Compound; Space group; Case; Method; Remark; Defect formation enthalpy ΔH_f [eV]
Ni5 Si1 Ti1; P4/mmm, no. 123; neutral missing Ni atom (11-fold site), 28-atom cell, from the pure elements; PET-OMat-S (machine-learned potential); -; 1.76
TaIrSi; Pnma; neutral Ta vacancy, 24-atom cell, from the pure elements; MACE-MPA-0 (machine-learned potential); -; 2.39
Ga1 Mn1 Pd14; P4/mmm, no. 123; neutral H interstitial, 32-atom cell, from the pure elements; r2SCAN+rVV10; doubtful: it includes the strain energy of another functional's geometry; -0.17
Al1 In5 P3 Sb3; Cm, no. 8; neutral P antisite on the In site (site 3 of 5), 36-atom cell, from the pure elements; DFT-HSE06; doubtful: it includes the strain energy of another functional's geometry; 2.39
Ba3 La1 O4; C2/m, no. 12; neutral missing O atom (next to 5 Ba and 1 La), 32-atom cell, from the pure elements; OFR2; doubtful: it includes the strain energy of another functional's geometry; 6.39
Ag3 Cs1 Se2; C2/m, no. 12; neutral missing Se atom (site 2 of 2), 36-atom cell, from the pure elements; DFT-HSE06; doubtful: it includes the strain energy of another functional's geometry; 1.86
ordered In0.75Ga0.125Al0.125N; Cm, no. 8; neutral missing In atom (site 6 of 6), 32-atom cell, from the pure elements; DFT-HSE06; doubtful: it includes the strain energy of another functional's geometry; 6.46
As2 In3 P1; Cm, no. 8; neutral In interstitial, 36-atom cell, from the pure elements; PET-OMat-S (machine-learned potential); -; 1.58
Ca4 In1 Sb1; P4/mmm, no. 123; neutral missing Ca atom, 24-atom cell, from the pure elements; TM; doubtful: it includes the strain energy of another functional's geometry; 1.79
ordered Ge0.6Si0.4; I4_1/amd, no. 141; neutral H interstitial, 30-atom cell, Si-rich; DFT-PBEsol; -; 1.42
Nb3Mo; P4/mmm; neutral Mo vacancy, 32-atom cell, Mo-rich; r2SCAN-L; doubtful: it includes the strain energy of another functional's geometry; 2.99
Al4B3P3As4; R3m; neutral P-on-As antisite (site 4 of 4), 56-atom cell, from the pure elements; r2SCAN+D4; doubtful: it includes the strain energy of another functional's geometry; -0.60
C2 Hf8 N3; C2/m, no. 12; neutral missing N atom (site 1 of 2), 26-atom cell, from the pure elements; DFT-PBEsol; -; 3.59
Hf3 N8 Ta1 Zr3; R-3m, no. 166; neutral Ta antisite on the Hf site, 30-atom cell, from the pure elements; DFT-HSE06; doubtful: it includes the strain energy of another functional's geometry; 1.72
AgHS; C2/m; neutral O interstitial, 24-atom cell, from the pure elements; DFT (LDA); doubtful: it includes the strain energy of another functional's geometry; -1.28
Sn4AsSeS2; P2/m; neutral As-on-Se antisite, 32-atom cell, from the pure elements; DFT-PBEsol; -; 0.84
SnGeIn4Se8; R3m; neutral In-on-Se antisite (next to 1 Ge and 3 In), 28-atom cell, from the pure elements; DFT-PBEsol; -; 1.17
MgCdZnO3; P2/m; neutral Zn vacancy (site 1 of 2), 24-atom cell, from the pure elements; r2SCAN+D3(BJ); -; 4.29
Ni5 V3; Pbam, no. 55; neutral vanadium antisite on the Ni site (site 3 of 3), 32-atom cell, Ni-rich; DFT-PBEsol; -; 1.30
ordered Sc0.625Al0.375N; P4mm, no. 99; neutral missing Al atom (site 2 of 2), 32-atom cell, from the pure elements; r2SCAN+D3(BJ); -; 8.03
Fe1 K3 O9 Ta2; P-3m1, no. 164; neutral Fe antisite on the Ta site, 30-atom cell, from the pure elements; DFT-PBEsol; doubtful; 8.17
ordered Mg0.5Zn0.5Se; Cm, no. 8; neutral O interstitial, 24-atom cell, from the pure elements; DFT-PBEsol; doubtful: it relaxed to a cell whose proportions differ from the given one's by over 8%; -0.98
In6 P5 Sb1; P3m1, no. 156; neutral missing P atom (site 3 of 5), 36-atom cell, from the pure elements; SevenNet-l3i5 (machine-learned potential); -; 1.97
C1 Ge4 Si11; Pm, no. 6; neutral missing Si atom (site 6 of 11), 32-atom cell, from the pure elements; DFT-HSE06; doubtful: it includes the strain energy of another functional's geometry; 1.86